Calculated properties

compound  method  result
In(101)/BaSnO3(110) interface, fit 3  r2SCAN+rVV10  minimum distance across the interface d_min 2.11 Å; interface dipole (ID) -0.625 eV
ZrSi2(010)/cubic GeTe(100) interface  r2SCAN+rVV10  minimum distance across the interface d_min 2.60 Å; interface dipole (ID) -0.704 eV
TiRu(110)/SnO2(110) interface  r2SCAN+rVV10  minimum distance across the interface d_min 2.07 Å; interface dipole (ID) -1.31 eV
P4/mmm TiAl(001) on I4/mmm SrO2(001)  r2SCAN+rVV10  minimum distance across the interface d_min 1.84 Å; interface dipole (ID) 2.07 eV
P63/mmc Zn(0001) on Pnma Sb2Se3(100)  r2SCAN+rVV10  minimum distance across the interface d_min 2.56 Å; interface dipole (ID) 0.142 eV
Au(111)/BiI3(0001) interface  r2SCAN+rVV10  minimum distance across the interface d_min 3.13 Å; interface dipole (ID) 0.746 eV
I4/mcm CuAl2(101) on Fm-3m MgO(100), fit 2  r2SCAN+rVV10  minimum distance across the interface d_min 1.91 Å; interface dipole (ID) 2.02 eV
Mo3B2(110)/MgO(100) interface, fit 2  r2SCAN+rVV10  minimum distance across the interface d_min 2.25 Å; interface dipole (ID) 2.63 eV
Fm-3m LaS(100) on I-42d MgSiAs2(001)  r2SCAN+rVV10  minimum distance across the interface d_min 2.90 Å; interface dipole (ID) -3.29 eV
Pnma GeSe(100) on P3221 SiO2(01-11)  r2SCAN+rVV10  minimum distance across the interface d_min 1.84 Å
NdPt2(100)/CaO(100) interface  r2SCAN+rVV10  minimum distance across the interface d_min 2.35 Å; interface dipole (ID) 2.59 eV
Fm-3m Al(111) on F-43m GaP(111)B, fit 2  r2SCAN+rVV10  minimum distance across the interface d_min 2.45 Å; interface dipole (ID) -0.281 eV